First-principles data

compound; space group; system; theory; magnetization M [μ_B/atom]; lab value
MnTe2; P-3m1; -; LAK; 1.04; -
α′-CoFe; -; biaxial ε_∥ = +2.4%, (110) plane; HISS; 2.50; unstrained CoFe (Pm-3m): saturation moment per atom = 2.4 μB (nearly complete atomic order)